Calculated properties

We ran r2SCAN+rVV10 on tricarbonyl(trimethylenemethane)ruthenium adsorbed on a full inhibitor layer of trimethoxy(phenyl)silane (bound by SiPh(OMe)3 + H* → SiC8H11O2* + CH4O; 2.1 per nm²), less one molecule per cell, on a-SiO2 slab with 4.1 surface OH per nm² (A = 1.45 nm² per cell) (remark: not checked against measurements; one patch of a glass that a learned potential made; the reference layer relaxed to a lower form; the slab has a lower form) and found that its molecular adsorption energy (negative if bound) is -0.78 eV.
When tetrakis(dimethylamido)hafnium adsorbed on a full inhibitor layer of acetic acid (bound by AcOH → C2H3O2* + ½ H2; 5.6 per nm²) on clean (100)-oriented TiN surface (A = 1.78 nm² per cell) is calculated with optB88-vdW//r2SCAN+rVV10 (remark: not checked against measurements; its electronic state is in doubt), the molecular adsorption energy (negative if bound) is -0.72 eV.